{"compound": "NiPdZn10", "space_group": "Imm2, No. 44", "method": "r²SCAN+rVV10", "formation enthalpy [eV atom⁻¹]": -0.2}
{"compound": "AgSnBi", "space_group": "I4mm", "method": "r²SCAN", "formation enthalpy [eV atom⁻¹]": 0.2}
{"compound": "La4CoPd3Ge4N4", "space_group": "I-42m", "method": "PBEsol", "formation enthalpy [eV atom⁻¹]": -1.0}
{"compound": "BaPd2InGe", "space_group": "P4/nmm", "method": "PET-OMAD-S (machine-learned potential)", "formation enthalpy [eV atom⁻¹]": -0.7}
{"compound": "PdAu3Cu2In3", "space_group": "P-62m, No. 189", "method": "r²SCAN", "formation enthalpy [eV atom⁻¹]": -0.2}
{"compound": "ordered BaIn2.5Ga1.5", "space_group": "P-4m2, No. 115", "method": "LDA", "remark": "doubtful: it includes the strain energy of another functional's geometry", "formation enthalpy [eV atom⁻¹]": -0.4}
{"compound": "ordered Ta0.5Nb0.5C", "space_group": "I41/amd, No. 141", "method": "r²SCAN", "formation enthalpy [eV atom⁻¹]": -0.7}
{"compound": "A15 V3Ni", "method": "HSE06", "remark": "doubtful: it includes the strain energy of another functional's geometry", "formation enthalpy [eV atom⁻¹]": -0.1}
{"compound": "SnPtO4", "space_group": "C2/m", "system": "sheet, 1 layer", "method": "SevenNet-l3i5+D3(BJ) (machine-learned potential)", "formation enthalpy [eV atom⁻¹]": -0.9}
{"compound": "Pb2CdSeTe2", "space_group": "C2/m, No. 12", "method": "TM", "remark": "doubtful: it includes the strain energy of another functional's geometry", "formation enthalpy [eV atom⁻¹]": -0.4}
{"compound": "Na3Tl2Br5", "space_group": "C2/m, No. 12", "method": "mBEEF", "remark": "doubtful: it includes the strain energy of another functional's geometry", "formation enthalpy [eV atom⁻¹]": -1.5}
{"compound": "Hg4Sr3ZnO8", "space_group": "R-3m", "method": "LDA", "remark": "doubtful: it includes the strain energy of another functional's geometry", "formation enthalpy [eV atom⁻¹]": -1.7}